{"compound": "Be5MnTe6", "space_group": "Cm", "method": "MACE-MPA-0 (machine-learned potential)", "bulk elastic modulus [GPa]": 59}
{"compound": "Bi2Sr3Ba3SbCl3", "space_group": "Cm", "method": "r2SCAN", "bulk elastic modulus [GPa]": 20}
{"compound": "Al2GaPSb2", "space_group": "Imm2", "method": "PBEsol", "bulk elastic modulus [GPa]": 61}
{"compound": "CdHg11S12", "space_group": "Pm", "method": "Stillinger-Weber (force field)", "bulk elastic modulus [GPa]": 68}
{"compound": "Au3Cu2", "space_group": "Fmmm", "method": "SevenNet-0 (machine-learned potential)", "bulk elastic modulus [GPa]": 140}
{"compound": "SnGaMg2Sr2", "space_group": "Pmc2_1", "method": "PET-OMat-S (machine-learned potential)", "bulk elastic modulus [GPa]": 33}
{"compound": "Rh2LaB2N", "space_group": "I4/mmm", "method": "PBEsol", "bulk elastic modulus [GPa]": 217}
{"compound": "Pb2BeMgP4", "space_group": "I-4", "method": "PET-OMat-S (machine-learned potential)", "bulk elastic modulus [GPa]": 56}
{"compound": "W3Nb", "space_group": "Fm-3m", "method": "PBEsol", "bulk elastic modulus [GPa]": 288}
{"compound": "AlCu3Ni4", "space_group": "I4/mmm", "method": "PBEsol", "bulk elastic modulus [GPa]": 194}
{"compound": "W2MoBaSe3", "space_group": "P2_1/m", "method": "PET-MAD-S 1.6 (machine-learned potential)", "bulk elastic modulus [GPa]": 53}
{"compound": "PtCo2Rh", "space_group": "I-4m2", "method": "SevenNet-0 (machine-learned potential)", "bulk elastic modulus [GPa]": 232}
{"compound": "Cd2K2SSe2", "space_group": "C2/m", "method": "r2SCAN", "bulk elastic modulus [GPa]": 22}
{"compound": "ordered MnAl1.5Ga1.5", "space_group": "C222", "method": "r2SCAN", "remark": "doubtful: two programs disagree under PBEsol", "bulk elastic modulus [GPa]": 72}
{"compound": "RhMn5", "space_group": "P-62m", "method": "PBEsol", "bulk elastic modulus [GPa]": 310}
{"compound": "InAg2MgBa", "space_group": "I-4m2", "method": "PET-MAD-S 1.6 (machine-learned potential)", "bulk elastic modulus [GPa]": 47}